Q: What does SCAN give for ordered Nb₀.₅Ta₀.₅Si [Pmm2] (-2% uniaxial strain along [001])?
A: The N(E) within ~0.2 eV of EF is 0.358 states/eV per atom and the average Fermi velocity is 7.386 10⁵ m/s.

Task: estimate the optB88-vdW result for ZrTiNb₂N₄ [R3m] (-2% biaxial strain in the (0001) plane).
Answer: N(E) within ~0.2 eV of EF 0.437 states/eV per atom

Task: estimate the PBEsol result for Pt₂NBr [P4̄m2] (on the lattice of Pt2NI) (remark: doubtful).
Answer: N(E) within ~0.2 eV of EF 0.429 states/eV per atom

Q: What does vdW-DF-cx give for IrRhCo₂ [P3m1] (remark: doubtful: the average over energy may be far from the value at the Fermi level itself, and can even change the other way)?
A: The N(E) within ~0.2 eV of EF is 1.072 states/eV per atom.

Task: estimate the PBE result for CoPtSi₂ [P2₁] (-3% biaxial strain in the (001) plane, other dimensions held).
Answer: N(E) within ~0.2 eV of EF 0.370 states/eV per atom and mean in-plane normal stress in the tension-positive convention -15.18 GPa

Q: What does PBEsol give for Pt₃PdGeSi₃ [Pm] (-1.5% biaxial strain in the (100) plane)?
A: The N(E) within ~0.2 eV of EF is 0.238 states/eV per atom, the energy difference ΔE with respect to the unstrained lattice is 5.545 meV/atom and the mean in-plane normal stress in the tension-positive convention is -4.029 GPa.

Task: estimate the PBE result for 2H-NbS₂ (at 4 GPa).
Answer: N(E) within ~0.2 eV of EF 0.843 states/eV per atom

Q: What does PBE give for LiHfZr2 [Pmm2] (at 6 GPa)?
A: The N(E) within ~0.2 eV of EF is 1.118 states/eV per atom.

Task: estimate the PBEsol result for V2O5 [Cmmm].
Answer: N(E) within ~0.2 eV of EF 0.175 states/eV per atom

Q: What does PBEsol give for CoNi₂Si₆ [I4/mmm]?
A: The N(E) within ~0.2 eV of EF is 0.168 states/eV per atom.

Task: estimate the PBE result for CoPt2Ni2Si4 [P3m1].
Answer: N(E) within ~0.2 eV of EF 0.491 states/eV per atom

Task: estimate the PBEsol result for TiNb₃Ru₄ [Cmmm] (+2% uniaxial strain along [100], other dimensions held).
Answer: N(E) within ~0.2 eV of EF 1.051 states/eV per atom

Task: estimate the PBE result for Pt₂Ge [P6₃/mmc].
Answer: N(E) within ~0.2 eV of EF 0.519 states/eV per atom

Q: What does PBEsol give for Hf₆AlBSb [P6̄]?
A: The N(E) within ~0.2 eV of EF is 0.468 states/eV per atom.

Task: estimate the LDA result for AsTe [Fm3̄m] (+1% biaxial strain in the (001) plane).
Answer: N(E) within ~0.2 eV of EF 0.520 states/eV per atom, average Fermi velocity 15.03 10⁵ m/s, energy difference ΔE with respect to the unstrained lattice 2.477 meV/atom and mean in-plane normal stress in the tension-positive convention 1.708 GPa

Task: estimate the LDA result for ZrTaN₂ [P3̄m1].
Answer: N(E) within ~0.2 eV of EF 0.404 states/eV per atom and average Fermi velocity 5.173 10⁵ m/s